Simulation summary

## Cu(Me-amd) adsorbed on Al-terminated θ-CuAl2(001) precovered with 21.9 Cu per nm², 1.46 nm² cell, Me-amd: N,N'-dimethylacetamidinate
rev-vdW-DF2 results
remark: the surface itself rearranges; the layer rearranges into a lower form than its reference; an adsorbed state may be short-lived; the layer has a lower arrangement that the search missed; the layer is metastable
shortest adsorbate-surface Cu-Cu bond length: 2.40 Å
shortest adsorbate-to-substrate N–Cu bond distance: 2.04 Å
longest C-N bond length in the adsorbate: 1.48 Å
intra-adsorbate C–C bond length: 1.51 Å
d(Cu–N) in the adsorbate: 1.93 Å